Calculated properties

PBE+D3(BJ) predicts that rock-salt BaTe (-1% biaxial strain parallel to (110)) has a hole mass (harmonic mean over directions) of 0.277 m_e, an energy relative to the unstrained cell of 1.731 meV/atom and a mean in-plane stress, positive in tension of -0.665 GPa.